{"compound": "TlSbSe2", "space_group": "P1, triclinic", "system": "neutral Sb antisite on the Tl site (site 1 of 2), 32-atom supercell, referenced to the pure elements", "method": "HSE06", "remark": "doubtful: it includes the strain energy of another functional's geometry", "defect formation energy [eV]": 1.84}
{"compound": "Mo4S5Se2Te", "space_group": "Pm, monoclinic", "system": "two-dimensional crystal, 1 monolayer", "method": "SCAN+rVV10", "calculated band gap [eV]": 1.77}
{"compound": "Mg6Pt5Ag", "space_group": "P2/m", "system": "(001) surface, 6.8 Å film", "method": "r2SCAN", "mean distance to the nearest neighbour [Å]": 2.687, "distance between the film's outermost nuclei [Å]": 4.833, "shortest distance between two atoms [Å]": 2.611}
{"compound": "MoNi2", "space_group": "I4/mmm, tetragonal", "method": "LDA", "density of states within about 0.2 eV of the Fermi level [states/eV per atom]": 1.018, "mean Fermi velocity [10⁵ m/s]": 3.238}
{"compound": "SrBi2O4", "space_group": "C2/m, monoclinic", "system": "Y-on-Sr substitution, on 1 of 4 sublattice sites", "method": "PET-OMat-S (machine-learned potential)", "remark": "doubtful: it includes the strain energy of another functional's geometry", "substitution energy [eV]": -1.95}
{"compound": "YSc2N3(100) slab", "space_group": "P4/nmm, tetragonal", "system": "slab thickness = 4.9 Å", "method": "r2SCAN", "mean distance to the nearest neighbour [Å]": 2.150, "distance between the film's outermost nuclei [Å]": 3.291, "shortest distance between two atoms [Å]": 2.058}
{"compound": "kesterite Cu2ZnGeS4", "space_group": "I-4", "system": "Pd substituting for Zn, 1 in 5", "method": "PBEsol", "remark": "doubtful", "net spin moment of the cell [μB]": 0.275, "largest spin moment on one atom [μB]": 0.073}
{"compound": "MgCuIn4", "space_group": "I4/mcm, tetragonal", "system": "Ag-on-Mg substitution, on 1 of 4 sublattice sites", "method": "rev-vdW-DF2", "remark": "doubtful: it includes the strain energy of another functional's geometry", "substitution energy [eV]": 0.09}
{"compound": "Nb4WGe3(101) slab", "space_group": "I4/mcm, tetragonal", "system": "slab thickness = 11.4 Å", "method": "vdW-DF2", "work function [eV]": 4.44}
{"compound": "TiSnS2Se2", "space_group": "P3m1, trigonal", "system": "neutral vacancy on the Ti sublattice (site 2 of 2), supercell of 48 atoms", "method": "r²SCAN+D3(BJ)", "remark": "doubtful: the cell, or its vacuum, may be too small for this result", "mean outward shift of the defect site's first shell of neighbours [Å]": 0.226, "largest shift of a host atom [Å]": 0.572}
{"compound": "half-Heusler LiAlSi", "system": "As-on-Si substitution, on 1 of 16 sublattice sites", "method": "r²SCAN+SOC", "substitution energy [eV]": -0.44}
{"compound": "Ba2CuZn7", "space_group": "P-4m2", "system": "Ga substituting for Zn (site 2 of 5), 14.3% Ga", "method": "r²SCAN+SOC", "density of states within about 0.4 eV of the Fermi level [states/eV per atom]": 0.517}